crystal, symmetry, functional, result
MgB2Se4, #87, DFT (r2SCAN), ρ 4.157 g/cm^3; mean nearest-neighbour distance 2.161 Å; unit-cell parameter a 7.223 Å; lattice parameter c 5.540 Å; average of the 2 shortest interatomic distances from the Se site 2.073 Å
BaRh2S6, #162, DFT (r2SCAN), ρ 4.708 g/cm^3; mean nearest-neighbour distance 2.372 Å; unit-cell parameter a 6.845 Å; lattice parameter c 4.654 Å; average of the 6 shortest interatomic distances from the Ba site 3.084 Å
ordered W0.0625Mo0.9375, #221, DFT (r2SCAN), ρ 10.77 g/cm^3; mean nearest-neighbour distance 2.728 Å; unit-cell parameter a 6.302 Å; average of the 8 shortest interatomic distances from the W site 2.731 Å
La2Rh4CoBi3, P-4m2, DFT (r2SCAN), ρ 10.37 g/cm^3; mean nearest-neighbour distance 2.794 Å; unit-cell parameter a 4.473 Å; lattice parameter c 11.01 Å; average of the 4 shortest interatomic distances from the Co site 2.617 Å